Calculated properties

Compound; Symmetry; Functional; Remark; Formation energy [eV per atom]
Cr4GeS8; F-43m; DFT-PBE; doubtful: the run may have ended in a false, metastable or unconverged electronic or spin state; -0.63
Fe2Cr; Fmmm, No. 69; SevenNet-l3i5 (machine-learned potential); doubtful: it relaxed to a cell whose proportions differ from the given one's by over 8%; -0.06
ScTiFeCo3; P63/mmc; DFT-PBE; -; -0.31
NiNa5SC2; P4/mmm, No. 123; DFT (LDA); doubtful: it includes the strain energy of another functional's geometry; 0.45
NiIr; Cmmm, No. 65; SevenNet-l3i5 (machine-learned potential); -; 0.11
Ga2Al2Sb3As; R3m; PET-OMAD-S (machine-learned potential); -; -0.15
Al2InNAs2; Imm2, No. 44; PET-OMat-S (machine-learned potential); -; -0.30
AlSbP2I2; P2/m, No. 10; DFT-PBE; -; -0.03